Computed values

According to BEEF-vdW, As3PSe6 (Pm) has a lowest optical phonon frequency at Γ (imaginary shown as negative) of 41.16 cm-1.

At the DFT-PBEsol level, MgPb4S5 (No. 160) shows a lowest optical phonon frequency at Γ (imaginary shown as negative) of -25.65 cm-1.

At the DFT (r2SCAN) level, Ga5AlN2Sb4 (P3m1) shows a lowest optical phonon frequency at Γ (imaginary shown as negative) of -74.92 cm-1.

At the PET-MAD-S 1.6 (machine-learned potential) level, Mg2LaHgP3 (No. 194) shows a lowest optical phonon frequency at Γ (imaginary shown as negative) of 13.87 cm-1.